Computed values

crystal & system & functional & remark & result \\
\hline
bare TiN(100) & tris(cyclopentadienyl)lanthanum adsorbed on a full inhibitor layer of aniline (bound by aniline → C6H6N* + ½ H2; 4.5 per nm²), less one molecule per cell,, 1.78 nm² cell & r2SCAN+rVV10 & not checked against measurements & molecular adsorption energy (negative if bound) -0.96 eV \\
a-HfO$_2$ (6.7 OH/nm²) & octylphosphonic acid adsorbed, 2.39 nm² cell, gas at 10 Pa & transition-state theory on optB88-vdW//r2SCAN+rVV10 & not checked against measurements; one patch of a glass that a learned potential made & log10 of the equilibrium fractional coverage by the intact molecule, ignoring reactions (250 °C) 0.0 \\
clean W(110) & reaction Ru(EtCp)2 → Ru(EtCp)* + EtCp* (Ru(EtCp)2 = bis(ethylcyclopentadienyl)ruthenium) at a full inhibitor layer of aniline (bound by aniline → C6H6N* + ½ H2; 2.7 per nm²), 1.48 nm² cell, gas at 10 Pa & transition-state theory on optB88-vdW//r2SCAN+rVV10 & not checked against measurements; a structure isn't fully relaxed; from a constrained structure, not a true saddle; with estimated vibrations & log10 of the rate constant of the reaction from the adsorbed state in s⁻¹ (250 °C) -35.3 \\
(101) surface of α-cristobalite SiO$_2$ with 4.9 single Si-OH groups per nm² & reaction O-H* + HfCp(NMe2)3 → O-Hf(NMe2)3* + CpH (with further changes of bonds; HfCp(NMe2)3 = (cyclopentadienyl)tris(dimethylamido)hafnium), 1.63 nm² cell & rev-vdW-DF2//r2SCAN+rVV10 & not checked against measurements; other bonds change too; the gaseous product is hardly bound there & reaction energy (from the separated reactants to the adsorbed products) -1.42 eV \\
bare Ru(0001) & reaction [C6H5N]H* + Rh(acac)3 → [C6H5N]Rh(acac)2* + Hacac (Rh(acac)3 = tris(acetylacetonato)rhodium) at a full inhibitor layer of aniline (bound by aniline → C6H6N* + ½ H2; 1.9 per nm²), 1.57 nm² cell, gas at 10 Pa & transition-state theory on r2SCAN+rVV10 & not checked against measurements; the top may be a constrained point on the way into the layer; with estimated vibrations & log10 of the net rate per site in s⁻¹, ignoring competing reactions (150 °C) -9.5; log10 of the net rate per site in s⁻¹, ignoring competing reactions (250 °C) -8.8; log10 of the net rate per site in s⁻¹, ignoring competing reactions (350 °C) -8.3 \\